compound	symmetry	case	method	remark	result
AgNa3H4O4	No. 8	-	PBEsol	-	formation enthalpy -1.13 eV per atom
TiVMoN3	P3m1	-	LAK	-	electronic density of states near the Fermi level (within about 0.2 eV) 0.471 states/eV per atom
tungsten disulfide	-	nanosheet, +2% biaxial strain in its plane	PET-OMat-S+D3(BJ) (machine-learned potential)	-	lowest optical phonon frequency at Γ (imaginary shown as negative) 286.0 cm-1
BiSbS3	-	sheet	PBE	doubtful	CBM depth below vacuum 5.48 eV